{"formula": "Fe₃Li₅O₈", "sg": "Cmc2₁", "xc": "r2SCAN+U", "density [g/cm³]": 3.92, "energy above competing phases [meV/atom]": 62}
{"formula": "Mg₂BiO₄", "sg": "Fd3̄m", "xc": "HSE", "calculated band gap [eV]": 0.73}
{"formula": "barium tetrafluoroborate (Ba(BF₄)₂)", "sg": "C2/m", "xc": "r²SCAN", "bulk modulus [GPa]": 43}
{"formula": "NbNaS₂", "sg": "P6₃/mmc", "xc": "HSE", "calculated least direct gap [eV]": 1.77, "calculated band gap with spin-orbit coupling [eV]": 1.12}
{"formula": "Hf3Pt4Sb4", "sg": "P-43m", "xc": "r²SCAN", "density [g/cm³]": 11.84, "energy above competing phases [meV/atom]": 35, "cohesive energy [eV/atom]": 5.65}
{"formula": "Pd₅Mn₃", "sg": "Cmmm", "xc": "revTPSS", "density [g/cm³]": 10.14, "states at Fermi level [per eV per atom]": 0.47}
{"formula": "Au₂Ta", "sg": "P6/mmm", "xc": "the RPA on formation and cohesion (on r2SCAN's orbitals)", "cohesive energy by the RPA [eV per atom]": 4.93, "formation energy by the RPA [eV per atom]": -0.05}
{"formula": "TaRu3", "sg": "P-6m2", "case": "(20-21) surface", "xc": "r²SCAN", "surface energy [J/m2]": 2.66}
{"formula": "ScMg₂SbO₆", "sg": "R3", "xc": "r²SCAN", "shear modulus [GPa]": 99, "Young's modulus [GPa]": 248}
{"formula": "Al₂Ag₂Te₃S", "sg": "C2", "xc": "HSE", "calculated least direct gap [eV]": 2.13, "calculated band gap with spin-orbit coupling [eV]": 2.00}
{"formula": "Sr3NpO6", "sg": "R-3", "xc": "r²SCAN", "remark": "the magnetic order is undecided", "net moment [μB/atom]": 0.00}
{"formula": "BeSiAsP", "sg": "Cc", "xc": "HSE", "calculated least direct gap [eV]": 1.71, "calculated band gap with spin-orbit coupling [eV]": 1.66}
{"formula": "tau1-Al₃Fe₃Si₂", "xc": "r²SCAN", "shear modulus [GPa]": 94, "Young's modulus [GPa]": 233}
{"formula": "Rh6CuGa5", "sg": "Cmmm", "xc": "the RPA on a reaction (on r2SCAN's orbitals)", "energy to give off solid Ga by the RPA [eV per Ga atom]": 1.59}
{"formula": "Ag3P11", "sg": "Cm", "xc": "r²SCAN", "shear modulus [GPa]": 36, "Young's modulus [GPa]": 90}
{"formula": "cementite (triiron carbide)", "sg": "Pnma", "xc": "r²SCAN", "density [g/cm³]": 7.75, "energy above competing phases [meV/atom]": 157, "cohesive energy [eV/atom]": 5.25, "states at Fermi level [per eV per atom]": 0.59, "experiment": "density 7694 kg/m³ (298 K)"}
{"formula": "Fe₆Ge₂Si", "sg": "P6̄2m", "xc": "r²SCAN", "bulk modulus [GPa]": 175}
{"formula": "Ag₅Te₄", "sg": "I4/m", "xc": "r2SCAN+rVV10", "energy of formation [eV/atom]": -0.01}
{"formula": "Fe₃MnZr₂", "sg": "R3̄m", "xc": "r²SCAN", "bulk modulus [GPa]": 133}
{"formula": "MnC₄N₄H₂₀Te₂", "sg": "P1̄", "xc": "r2SCAN+rVV10", "density [g/cm³]": 2.38, "energy above competing phases [meV/atom]": 59, "cohesive energy [eV/atom]": 3.65}
{"formula": "BeMgTe₂", "sg": "Pna2₁", "xc": "r²SCAN", "density [g/cm³]": 4.31, "energy above competing phases [meV/atom]": 37, "cohesive energy [eV/atom]": 3.24}
{"formula": "PbCaSe₂", "sg": "P4/mmm", "xc": "HSE", "bulk modulus in HSE06 [GPa]": 51, "shear modulus in HSE06 [GPa]": 30, "Young's modulus in HSE06 [GPa]": 76}
{"formula": "Ti₄CO₅", "sg": "C2/m", "xc": "r²SCAN", "density [g/cm³]": 4.34, "energy above competing phases [meV/atom]": 51, "cohesive energy [eV/atom]": 6.81, "states at Fermi level [per eV per atom]": 0.39}
{"formula": "SnIn₄Co₂Zr₄", "sg": "P2/m", "xc": "r²SCAN", "energy of formation [eV/atom]": -0.41}